ωB97X-D3(BJ) predicts that the homogeneous gas reaction TaI5 + CH3 → TaI4 + CH3I (abstraction route) has a Hirshfeld partial charge on the Ta atom of the first product of 0.28 e, a C–I internuclear separation for the new bond in the second-listed product of 2.12 Å, a C-I Mayer BO (bond formed, product 2) of 1.05 and a q_Hirshfeld(C) in product 2 of -0.12 e.